## baddeleyite (zirconia), nearest-neighbor N_{O}–N_{O} pair, charge +3, spin 1/2, on the O site with 3 Zr at a mean 2.09 Å and the O site with 3 Zr at a mean 2.09 Å, about C1 symmetry, nucleus: Zr with 6 O at 2.04 to 2.26 Å and 1 N at 2.49 Å, 2.49 Å from the atom with the most spin
DD-PBE0 on HSE06 geometries results
remark: the isotropic part is numerically unsure by about 3 MHz; the isotropic part lacks core polarization
⁹¹Zr Fermi contact term A_iso: -12.6 MHz